First-principles data

According to HSE, a Si atom (bonded to 4 C at 1.85 to 1.96 Å; 3.0 Å from the defect's centre; 5.3 Å into the 4H-SiC from the other interface) at interstitial H (charge +1; 7.3 Å into the 4H-SiC from the interface) in a stack of model of the nitrided SiO2–4H-SiC(11-20) interface (remark: one small model of the interface) has an IAO partial charge on Si in the ground state of 1.11 e.
According to HSE, C_O with added H near the a-HfO2/a-InGaZnO4 interface (3.1 Å into the amorphous InGaZnO4 from interface 1) (remark: one site in one model; the passivant doesn't stay bonded at the defect; its depth differs with its charge) has a total spin magnetic moment (q = +6) of 1 Bohr magnetons and a Hirshfeld spin moment of the C atom carrying the most spin, charge state +6 of 0.52 Bohr magnetons.